Computed values

Task: estimate the r2SCAN result for Ba1 Mg3 Sn3 [P2$_{1}$/m].
Answer: plasma energy ħω_p 1.89 eV, RMS Fermi velocity 4.55 ×10⁵ m/s, ρ$_{0}$ × λ 68.4 ×10⁻¹⁶ Ω m², minimum unscreened plasma frequency 0.88 eV, highest plasma frequency ω$_{p}$ in any direction 2.30 eV and figure of merit ρλ along the optimal transport axis 49.8 ×10⁻¹⁶ Ω m²

Q: What does r2SCAN give for CsMgZnF6 [Imma]?
A: The J$_{s}$ is 0.086 T and the spin polarization P at the Fermi energy is -100 %.

Task: estimate the r2SCAN result for In2 Nb1 Ni9 [P4/mmm].
Answer: first-neighbor distance r(Nb–Ni) 2.54 Å, nearest-neighbour Ni–Ni distance 2.54 Å and first-neighbor distance r(Ni–In) 2.60 Å

Task: estimate the r2SCAN+rVV10 result for Al2SeSCl2 [Cm].
Answer: E above hull 18 meV atom⁻¹, cohesion energy 4.08 eV per atom and density 2.62 g/cm3

Task: estimate the r2SCAN result for TbBi2O4Br [P4/mmm].
Answer: hole effective mass in the ab plane 1.1 m0 and hole eff. mass (c direction) 0.93 m0

Task: estimate the r2SCAN+U result for Fe1 O24 P6 W3 [P1].
Answer: conduction-band effective mass 5.70 m0

Q: What does r2SCAN+U give for Fe1 O4 Y1 [I4$_{1}$/amd]?
A: The conduction-band effective mass is 1.90 m0.

Q: What does r2SCAN give for C1 In1 Ta1 Ti1 [P$\bar{3}$m1]?
A: The electronic density of states at the Fermi level N(E$_{F}$) is 0.31 per eV per atom.

Task: estimate the HSE06 result for Bi1 Dy2 Na3 Te6 [C2/m] (remark: 4f levels left out).
Answer: theoretical minimum direct band gap 2.67 eV

Q: What does r2SCAN give for Co4 Pt3 [I4/mmm]?
A: The compression modulus is 233 GPa.

Task: estimate the r2SCAN result for In2 Pd1 Rh2 Zn1 Zr3 [Amm2].
Answer: first-neighbor distance r(Pd–Zn) 2.55 Å, first-neighbor distance r(Pd–In) 2.69 Å, first-neighbor distance r(Rh–Zn) 2.69 Å and first-neighbor distance r(Zr–Rh) 2.75 Å

Q: What does r2SCAN give for Al5 Ca1 Pd3 [Cmcm]?
A: The interband contribution to ε$_{2}$ at 0.5 eV is 82, the interband contribution to ε$_{2}$ at 0.75 eV is 56, the interband contribution to ε$_{2}$ at 1 eV is 38, the interband contribution to ε$_{2}$ at 1.25 eV is 30, the interband contribution to ε$_{2}$ at 1.5 eV is 22 and the interband contribution to ε$_{2}$ at 2 eV is 11.